Calculated properties

α-quartz SiO₂, Ge_Si–Oᵢ complex, C1-symmetric defect with net charge -1 / HSE06 at r2SCAN's lattice / length of the defect's O-Si bond: 1.785 Å